[r2SCAN+rVV10] film of SrF2 (110) [Fm-3m] on CaO2 (001) [I4/mmm]: work of separation = 0.638 J/m², shortest distance across = 2.31 Å, interface dipole = -0.871 eV
[r2SCAN+rVV10] P4/nmm LaOCl(001) on P4/nmm PrOI(001), fit 2: work of separation = 0.174 J/m², shortest distance across = 3.55 Å, interface dipole = 0.130 eV
[r2SCAN+rVV10] film of LaRhO3 (100) [Pnma] on NdGaO3 (001) [Pnma]: work of separation = 3.31 J/m², shortest distance across = 1.98 Å, interface dipole = -0.551 eV
[r2SCAN+rVV10] film of SrTiO3 (110) [Pm-3m] on GaP (110) [F-43m]: work of separation = 1.24 J/m², shortest distance across = 1.98 Å, interface dipole = -1.51 eV
[r2SCAN+rVV10] film of Pt (111) [Fm-3m] on MnPt (101) [P4/mmm]: work of separation = 4.31 J/m², shortest distance across = 2.70 Å, contact potential = 0.873 eV
[r2SCAN+rVV10] film of Mo2N (001) [I4_1/amd] on MgO (100) [Fm-3m], coincidence cell 2 (remark: this method failed a lab check: work of separation): work of separation = 0.728 J/m²
[r2SCAN+rVV10] film of Co (110) [Fm-3m] on B6P (10-11) [R-3m] (remark: this method failed a lab check: work of separation): work of separation = 3.42 J/m²
[r2SCAN+rVV10] Fm-3m Ir(110) on Fm-3m Co2MnSi(110): work of separation = 5.24 J/m², shortest distance across = 2.44 Å, contact potential = 0.144 eV